First-principles data

cesium perbromate (CsBrO4) in I41/amd, #141, compare: mixture; RPBE against the same mixture; energy above the competing-phase mixture (RPBE): 284 meV per atom
Pd2MgGd in Fm-3m, #225, compare: mixture; RPBE against the same mixture; energy above the competing-phase mixture (RPBE): 36 meV per atom
NiFeSi in P63/mmc, #194, compare: mixture; RPBE against the same mixture; energy above the competing-phase mixture (RPBE): 55 meV per atom
Pt2Cd2O7 in Fd-3m, #227, compare: mixture; RPBE against the same mixture; energy above the competing-phase mixture (RPBE): 27 meV per atom